Relaxed structures from a DFT study of a neutral As atom on Si's site in clean Si(001)-2×1

They can include metastable forms and reference structures, such as a clean host or a free molecule. Learned potentials proposed many of the starting structures, and made any amorphous part.

A slab (AsH32Si223, net moment 1 μB), relaxed in r2SCAN+rVV10 with the first 64 atoms held:
256
Lattice="15.3748 0 0 0 15.3748 0 0 0 32.5" pbc="T T F"
H 1.133 1.922 6
H 2.711 1.922 6
H 4.977 1.922 6
H 6.554 1.922 6
H 8.82 1.922 6
H 10.398 1.922 6
H 12.664 1.922 6
H 14.242 1.922 6
H 1.133 5.766 6
H 2.711 5.766 6
H 4.977 5.766 6
H 6.554 5.766 6
H 8.82 5.766 6
H 10.398 5.766 6
H 12.664 5.766 6
H 14.242 5.766 6
H 1.133 9.609 6
H 2.711 9.609 6
H 4.977 9.609 6
H 6.554 9.609 6
H 8.82 9.609 6
H 10.398 9.609 6
H 12.664 9.609 6
H 14.242 9.609 6
H 1.133 13.453 6
H 2.711 13.453 6
H 4.977 13.453 6
H 6.554 13.453 6
H 8.82 13.453 6
H 10.398 13.453 6
H 12.664 13.453 6
H 14.242 13.453 6
Si 0 1.922 6.968
Si 3.844 1.922 6.968
Si 7.687 1.922 6.968
Si 11.531 1.922 6.968
Si 0 5.766 6.968
Si 3.844 5.766 6.968
Si 7.687 5.766 6.968
Si 11.531 5.766 6.968
Si 0 9.609 6.968
Si 3.844 9.609 6.968
Si 7.687 9.609 6.968
Si 11.531 9.609 6.968
Si 0 13.453 6.968
Si 3.844 13.453 6.968
Si 7.687 13.453 6.968
Si 11.531 13.453 6.968
Si 0 0 8.327
Si 3.844 0 8.327
Si 7.687 0 8.327
Si 11.531 0 8.327
Si 0 3.844 8.327
Si 3.844 3.844 8.327
Si 7.687 3.844 8.327
Si 11.531 3.844 8.327
Si 0 7.687 8.327
Si 3.844 7.687 8.327
Si 7.687 7.687 8.327
Si 11.531 7.687 8.327
Si 0 11.531 8.327
Si 3.844 11.531 8.327
Si 7.687 11.531 8.327
Si 11.531 11.531 8.327
Si 1.922 0 9.681
Si 5.766 0 9.688
Si 9.61 0 9.68
Si 13.453 0 9.688
Si 1.922 3.843 9.681
Si 5.766 3.844 9.688
Si 9.609 3.844 9.68
Si 13.453 3.844 9.688
Si 1.922 7.687 9.681
Si 5.766 7.687 9.688
Si 9.61 7.687 9.68
Si 13.453 7.687 9.688
Si 1.922 11.531 9.681
Si 5.766 11.531 9.688
Si 9.609 11.531 9.68
Si 13.453 11.531 9.688
Si 1.921 1.922 11.037
Si 5.766 1.922 11.049
Si 9.61 1.922 11.036
Si 13.453 1.922 11.049
Si 1.921 5.765 11.036
Si 5.766 5.765 11.05
Si 9.61 5.765 11.036
Si 13.453 5.766 11.049
Si 1.921 9.609 11.036
Si 5.766 9.609 11.049
Si 9.61 9.609 11.036
Si 13.453 9.609 11.049
Si 1.921 13.453 11.036
Si 5.766 13.453 11.049
Si 9.61 13.453 11.035
Si 13.453 13.453 11.049
Si 0.007 1.921 12.402
Si 3.836 1.922 12.401
Si 7.696 1.921 12.401
Si 11.523 1.922 12.401
Si 0.008 5.765 12.402
Si 3.836 5.765 12.401
Si 7.696 5.765 12.401
Si 11.523 5.765 12.402
Si 0.007 9.609 12.402
Si 3.836 9.61 12.401
Si 7.696 9.609 12.401
Si 11.523 9.61 12.401
Si 0.007 13.453 12.401
Si 3.836 13.453 12.4
Si 7.696 13.453 12.401
Si 11.523 13.453 12.401
Si 0.007 -0.001 13.762
Si 3.828 0 13.76
Si 7.698 -0.001 13.761
Si 11.515 0 13.76
Si 0.014 3.843 13.761
Si 3.835 3.844 13.76
Si 7.706 3.843 13.759
Si 11.523 3.843 13.761
Si 0.008 7.687 13.761
Si 3.828 7.688 13.759
Si 7.697 7.687 13.76
Si 11.515 7.688 13.76
Si 0.013 11.531 13.76
Si 3.834 11.532 13.76
Si 7.705 11.531 13.759
Si 11.522 11.532 13.761
Si 1.918 0 15.144
Si 5.762 -0.001 15.093
Si 9.607 -0.001 15.147
Si 1.925 3.843 15.144
Si 5.772 3.843 15.091
Si 9.615 3.842 15.146
Si 13.457 3.843 15.096
Si 1.918 7.688 15.144
Si 5.761 7.689 15.092
Si 9.606 7.688 15.146
Si 13.447 7.687 15.094
Si 1.924 11.533 15.143
Si 5.771 11.534 15.09
Si 9.614 11.532 15.146
Si 13.455 11.53 15.097
Si 13.447 15.373 15.095
Si 5.769 1.922 16.44
Si 13.454 1.919 16.444
Si 5.768 5.765 16.437
Si 13.451 5.766 16.443
Si 5.765 9.612 16.437
Si 13.449 9.607 16.445
Si 5.768 13.453 16.442
Si 13.449 13.452 16.446
Si 1.922 1.922 16.514
Si 9.614 1.92 16.517
Si 1.92 5.766 16.513
Si 9.613 5.765 16.515
Si 1.917 9.612 16.511
Si 9.611 9.61 16.515
Si 1.919 13.454 16.515
Si 9.611 13.453 16.519
Si 3.885 1.922 17.833
Si 7.652 1.916 17.836
Si 11.573 1.914 17.842
Si 15.339 1.918 17.838
Si 3.884 5.766 17.83
Si 7.651 5.764 17.834
Si 11.569 5.765 17.843
Si 15.335 5.766 17.837
Si 3.879 9.62 17.828
Si 7.649 9.617 17.833
Si 11.566 9.608 17.845
Si 15.334 9.61 17.837
Si 3.881 13.456 17.833
Si 7.651 13.455 17.84
Si 11.567 13.45 17.847
Si 15.335 13.453 17.838
Si 3.929 0.002 19.193
Si 7.662 0 19.203
Si 3.878 3.846 19.191
Si 7.621 3.841 19.191
Si 11.576 3.839 19.196
Si 15.297 3.842 19.192
Si 3.913 7.695 19.177
Si 7.654 7.691 19.183
Si 11.603 7.685 19.207
Si 15.335 7.687 19.196
Si 3.871 11.538 19.194
Si 7.61 11.533 19.2
Si 11.559 11.527 19.208
Si 15.287 11.531 19.196
Si 11.608 15.371 19.209
Si 15.341 15.372 19.2
Si 1.956 -0.001 20.432
Si 1.897 3.844 20.433
Si 9.593 3.809 20.437
Si 1.949 7.692 20.428
Si 9.62 7.696 20.45
Si 1.886 11.535 20.433
Si 9.577 11.53 20.454
Si 9.637 15.367 20.458
Si 5.788 7.717 20.639
Si 5.798 0.004 20.667
Si 5.747 3.826 20.657
Si 13.433 3.835 20.669
Si 13.479 7.687 20.674
Si 5.732 11.546 20.664
Si 13.422 11.528 20.676
Si 13.485 15.368 20.676
Si 9.675 5.743 21.723
Si 1.931 1.922 21.764
Si 9.626 1.909 21.793
Si 1.933 5.77 21.759
Si 1.917 9.611 21.762
Si 9.599 9.609 21.792
Si 9.606 13.446 21.786
Si 1.923 13.455 21.77
Si 5.713 5.784 22.002
Si 5.778 1.919 22.078
Si 13.462 1.917 22.074
Si 13.463 5.758 22.064
Si 5.746 9.622 22.058
Si 13.448 9.607 22.079
Si 13.451 13.447 22.081
Si 5.769 13.463 22.074
Si 3.742 1.815 23.309
Si 11.44 1.802 23.317
Si 0.121 2.025 23.307
Si 7.809 2.036 23.313
Si 0.122 5.658 23.309
As 7.812 5.714 23.251
Si 11.428 5.836 23.3
Si 3.735 5.883 23.325
Si 3.724 9.51 23.307
Si 11.415 9.509 23.32
Si 0.11 9.714 23.313
Si 7.759 9.769 23.311
Si 0.111 13.345 23.316
Si 7.797 13.371 23.319
Si 11.421 13.545 23.318
Si 3.737 13.568 23.313
Si 8.689 0.017 24.038
Si 2.862 3.842 24.045
Si 1.001 7.688 24.045
Si 8.725 7.786 23.975
Si 2.854 11.542 24.048
Si 10.528 11.531 24.041
Si 1 15.372 24.047
Si 10.589 3.816 24.073
Si 3.22 0.005 24.771
Si 0.642 3.842 24.763
Si 8.339 3.84 24.813
Si 3.222 7.701 24.778
Si 10.905 7.661 24.754
Si 0.634 11.529 24.769
Si 8.31 11.556 24.779
Si 10.903 15.364 24.762
